Simulation summary

Pt₃B (space group P6₃22), C at the B position (CB), 1 in 6 by optPBE-vdW -> N(E) within ~0.4 eV of EF 0.454 states/eV per atom
Ruddlesden–Popper Ba₃Sn₂O₇, Nb at the Sn position (NbSn), 1 in 4 by r²SCAN -> energy of substitution -2.70 eV
AgIn8 (space group I4/mmm) by LDA -> N(E) within ~0.2 eV of EF 0.456 states/eV per atom
TaWMo₂Se₈ (space group Imm2), vanadium at the Mo position, 1 in 4 by r²SCAN+D3(BJ) (remark: doubtful: the cells may differ in a second way, such as a distortion that only some of them made, so their differences needn't come from the stated change) -> energy of substitution 0.05 eV
Ga₂AlSb₃ (space group P31m), Bi at the Sb position (BiSb) (next to 4 Ga), 1 in 18 by r²SCAN+SOC (remark: doubtful: it includes the strain energy of another functional's geometry) -> energy of substitution 0.56 eV
Ruddlesden-Popper dibarium stannate (space group I4/mmm) by HSE06 -> theoretical band-gap energy 4.40 eV
UB2C (space group R-3m), P substituting for C, 1 in 6 by LDA (remark: doubtful: it includes the strain energy of another functional's geometry) -> energy of substitution 1.58 eV
Li₄CuNCl₂ (space group Immm) by LDA -> mh* (harmonic average over directions) 0.998 m0, GH 25.12 GPa, Young's modulus (Voigt–Reuss–Hill average) 63.48 GPa, isotropic Poisson ratio (VRH) 0.264, aggregate compressional wave velocity VP 5.597 km/s
germanium disulphide (space group P4₂/nmc), Fe at the Ge position (FeGe), 1 in 8 by r²SCAN0 (remark: doubtful: the moment doesn't fit the electron count, so bands are partly filled on this k-mesh) -> theoretical largest gap near EF 1.686 eV, theoretical energy gap between occupied and unoccupied states 0.000 eV, total magnetic moment per cell 4.5 μB, maximum spin magnetic moment on a single atom 3.859 μB; vs measured: undoped GeS2 (phase not stated): band gap 3.4 eV
infinite-layer CaCuO₂, Sc at the Cu position (ScCu), 1 in 8 by SOGGA -> N(E) within ~0.4 eV of EF 0.155 states/eV per atom
MgLaNO (space group Pca21), (100) surface, 5.7 Å film by HSE06 -> specific surface energy 0.70 J/m²
ZrCu₂Si₂ (space group Fmmm) by r²SCAN -> mean atomic volume 14.3 Å³/atom
SrCoO2Br (space group Cmcm) by HSE06 -> maximum spin magnetic moment on a single atom 1.796 μB
Ga6AlP4As3 (space group Imm2) by PBEsol -> a-axis lattice constant 3.917 Å, cell parameter along the b axis 3.917 Å, cell parameter along the c axis 38.69 Å
Ba₃Sr (space group P-6m2), La at the Ba position (LaBa) (next to 12 Ba), 1 in 27 by PET-MAD-S 1.6 (machine-learned potential) -> energy of substitution 0.74 eV
LiAl₄InS₄Se₄ (space group P-42m) by PET-OMAD-S (machine-learned potential) -> stiffness matrix element C44 18.73 GPa, maximum zone-centre vibrational frequency of the computational cell 467.6 cm-1, enthalpy of mixing ΔH_mix from the P-42m end members LiIn₅S₄Se₄ and LiAl₅S₄Se₄ -11.64 meV atom⁻¹, isotropic Poisson ratio (VRH) 0.283
Li₃CuCl₄ (space group R3m), Br at the Cl position (BrCl) (site 4 of 4), 1 in 16 by RS-DDH -> theoretical largest gap near EF 5.264 eV, theoretical energy gap between occupied and unoccupied states 5.264 eV
Ba₂Hf₂ZrO₈ (space group C2/m) by MACE-MPA-0 (machine-learned potential) -> GH 37.99 GPa, Young's modulus (Voigt–Reuss–Hill average) 101.0 GPa, maximum zone-centre vibrational frequency of the computational cell 604.3 cm-1, enthalpy of mixing ΔH_mix from the C2/m end members Ba₂Hf₃O₈ and Ba₂Zr₃O₈ 2.069 meV atom⁻¹, isotropic Poisson ratio (VRH) 0.329, aggregate compressional wave velocity VP 4.822 km/s
Na₄UO₅(001) slab (space group I4/m), 4.6 Å film by HSE06 -> ionization potential (IP) 5.20 eV
PtI2Br (space group C2/c) by r²SCAN -> ρ_calc 6.586 g/cc, average nearest-neighbor distance ⟨dNN⟩ 2.566 Å, a-axis lattice constant 6.946 Å, cell parameter along the b axis 11.91 Å, cell parameter along the c axis 13.14 Å, ∠(a, c) of the conventional cell 101.3 degrees
SbSeCl (space group R-3m), 2D form, 3 layers by rVV10 (remark: doubtful) -> ionization potential (IP) 6.48 eV
Co₂AlSi (space group Fm-3m) by PBEsol+DMFT -> largest persistent d-electron local moment in the paramagnet 0.304 μB, max. instantaneous d moment 1.322 μB
CdZn₃S₄(010) slab (space group Cm), 9.6 Å film by GAM -> ionization potential (IP) 6.19 eV
ZnSe (space group R3m), (11-20) surface, 4.0 Å film by r²SCAN -> average nearest-neighbor distance ⟨dNN⟩ 2.371 Å, film thickness measured between the outermost atomic centers 2.380 Å, shortest interatomic contact 2.369 Å
La₃Y₅O₁₂ (space group Pm) by r²SCAN -> mean atomic volume 13.9 Å³/atom
PbSnSSe (space group R-3m) by HSE06 -> theoretical minimum direct band gap 0.232 eV
Y5Sc4In4 (space group I4/m), (101) surface, 13.2 Å film by r²SCAN -> specific surface energy 1.28 J/m²
A15 triniobium germanide, Sc at the Ge position (ScGe), 25% Sc by HSE06 -> N(E) within ~0.4 eV of EF 0.653 states/eV per atom
Ni₂Zn₃Ge (space group Fd-3m) by BEEF-vdW -> N(E) within ~0.4 eV of EF 0.331 states/eV per atom
Au₂Cl₃F (space group C2) by HSE06+D3(BJ) -> theoretical band-gap energy 0.52 eV
HfZr₂PdNiCuAl₃ (space group Pm) by PBEsol -> ΔHf -0.63 eV/atom
CsTlO₂ (space group R-3m), neutral vacancy on the Tl sublattice (VTl), 28-atom cell by r²SCAN -> mean radial displacement of the defect's first coordination shell (positive outward) 0.365 Å, largest displacement magnitude among host-lattice atoms 0.406 Å